Simulation summary

## ZnHgMg2Se2S2 [No. 5]
DFT (PBEsol) results
formation energy: -0.88 eV/atom

## FeMnNi2 [No. 5]
hybrid DFT (HSE06) results
remark: doubtful: it includes the strain energy of another functional's geometry
formation energy: 0.07 eV/atom

## H2MgHgO2F2 [No. 6]
SevenNet-0+D3(BJ) (machine-learned potential) results
formation energy: -1.76 eV/atom

## Ga2AlInP2Sb2 [No. 1]
PET-OMAD-S (machine-learned potential) results
formation energy: -0.22 eV/atom

## CoRh3Sb8 [P1]
PET-OMat-S (machine-learned potential) results
formation energy: -0.36 eV/atom

## PbSnLa4Ge4 [No. 83]
revTPSS results
remark: doubtful: it includes the strain energy of another functional's geometry
formation energy: -0.87 eV/atom

## BaScCuSe3 [Cmcm]
DFT (PBEsol) results
formation energy: -1.53 eV/atom

## Hf2YBa3O9 [No. 164]
DFT (r2SCAN) results
formation energy: -3.43 eV/atom

## AlZnNi4Zr2 [No. 164]
DFT-LDA results
remark: doubtful: it includes the strain energy of another functional's geometry
formation energy: -0.55 eV/atom

## ZnCuPd3 [No. 63]
GAM results
remark: doubtful: it includes the strain energy of another functional's geometry
formation energy: -0.32 eV/atom

## Nb4InC2Bi [No. 187]
MACE-MPA-0 (machine-learned potential) results
formation energy: -0.37 eV/atom

## LiF2H [No. 166]
TM results
remark: doubtful: it includes the strain energy of another functional's geometry
formation energy: -2.32 eV/atom
observed: formation enthalpy = -225.22 kcal/mol (298 K)